r²SCAN+U run on NiVAsO6 (space group P-31c) finished: Curie–Weiss temperature = -25 K
r²SCAN+U run on beta-nickel pyroarsenate finished: first-order pressure coefficient of the electronic gap = 23.5 meV/GPa, calculated dE_g/d ln V = -3.07 eV, calculated dE_g^dir/d ln V = -3.77 eV, d ln M/d ln V = 0.05, bulk modulus −V(∂P/∂V) = 131 GPa
r²SCAN run on ZrCo2Zn (space group Fm-3m) finished: calculated bandgap = 0.00 eV
r²SCAN+U run on Y2V2O7 (space group P-1) finished: convex hull distance ΔE_hull = 79 meV/atom, density = 4.07 g/cm³
r²SCAN run on Sc6Ge2Te3Se (space group C2/m) finished: unscreened Drude plasma energy = 3.28 eV, lowest bare plasma energy over all polarisations = 2.61 eV, lowest-energy plasmon = 16.74 eV, solar absorptance at zero transmittance = 60 %, T_lum (film thickness 10 nm) = 39 %, bandwidth of hyperbolic dispersion = 0.06 eV
r²SCAN run on CaCoGe3 (space group I4mm) finished: unscreened Drude plasma energy = 3.86 eV, lowest bare plasma energy over all polarisations = 3.42 eV, lowest-energy plasmon = 16.10 eV, solar absorptance at zero transmittance = 40 %, T_lum (film thickness 10 nm) = 21 %, bandwidth of hyperbolic dispersion = 0.00 eV
r²SCAN+U run on Li4ZnFeO6 (space group C2) finished: shortest Fe–O distance = 1.82 Å, shortest Zn–O distance = 1.97 Å, shortest Li–O distance = 2.01 Å
GW (G0W0 from r²SCAN) run on Cu2HgSiTe2S2 (space group C2) finished: quasi-particle pole strength at the valence band top = 0.70, QP weight at the CBM = 0.74
r²SCAN+U+rVV10 run on CoCrCl6 (space group C2) finished: per-atom electron population of the occupied Co(3d) states = 7.4, DOS-weighted average of E − E_VBM over occupied Co 3d states = -2.55 eV, per-atom electron population of the occupied Cr(3d) states = 4.5, DOS-weighted average of E − E_VBM over occupied Cr 3d states = -2.16 eV, per-atom electron population of the occupied Cl(3p) states = 5.4, DOS-weighted average of E − E_VBM over occupied Cl 3p states = -2.31 eV
r²SCAN+U run on MgCr3(SO4)3(SeO4)3 (space group P1) finished: 11 component of the elastic stiffness tensor in Voigt notation = 97.9 GPa, 12 component of the elastic stiffness tensor in Voigt notation = 24.5 GPa, 13 component of the elastic stiffness tensor in Voigt notation = 40.5 GPa, 22 component of the elastic stiffness tensor in Voigt notation = 100 GPa, 23 component of the elastic stiffness tensor in Voigt notation = 41.6 GPa, 33 component of the elastic stiffness tensor in Voigt notation = 90.6 GPa
r²SCAN run on Nb4CS5 (space group C2/m) (remark: metallic, and in good metals electrons carry most of the heat) finished: B/G ratio = 1.43, longitudinal sound velocity = 5.78 km s⁻¹, shear sound velocity = 3.48 km s⁻¹, average acoustic velocity = 3.85 km s⁻¹, Debye temperature θ_D = 442 K, glass limit of κ_lat = 1.1 W m⁻¹ K⁻¹
r²SCAN+rVV10 shifted to the HSE06 gap run on Cs3Re3S4I4 (space group Fm-3m) finished: photon energy at which the direct absorption coefficient reaches 10 μm⁻¹ = 3.66 eV, α_dir(589 nm) = 0.00 per μm, theoretical maximum power conversion efficiency of a 0.5 μm thick solar cell from direct absorption = 1.7 %
r²SCAN+U shifted to the HSE06 gap run on CaNiF5 (space group P2_1/c) finished: photon energy at which the direct absorption coefficient reaches 1 μm⁻¹ = 3.75 eV, calculated absorption threshold measured from the band-gap energy = 0.24 eV, photon energy at which the direct absorption coefficient reaches 10 μm⁻¹ = 5.16 eV, α_dir(589 nm) = 0.00 per μm, theoretical maximum power conversion efficiency of a 0.5 μm thick solar cell from direct absorption = 0.5 %
r²SCAN+rVV10 run on BaCuMgTe3 (space group Cmcm) finished: reflectivity for light of wavelength 450 nm = 25 %, reflectivity for light of wavelength 550 nm = 19 %, reflectivity for light of wavelength 633 nm = 13 %, reflectivity for light of wavelength 650 nm = 12 %
r²SCAN run on YRhGa (space group Pnma) finished: plasma energy ħω_p = 3.65 eV, √⟨v_F²⟩ = 4.06 ×10⁵ m/s, electrical resistivity times electron MFP = 16.1 ×10⁻¹⁶ Ω m², smallest intraband plasma frequency = 1.91 eV, ω_p,max = 4.85 eV, resistivity scaling figure of merit ρλ for the best axis = 9.60 ×10⁻¹⁶ Ω m²
r²SCAN + SOC run on CdTeF6 (space group R-3) finished: spin splitting of the valence band = 0.00 meV, valence-band linear Rashba/Dresselhaus spin-splitting coefficient = 0.00 eV Å, conduction-band spin splitting = 0.00 meV, coefficient α of the linear-in-k spin splitting in the conduction band = 0.00 eV Å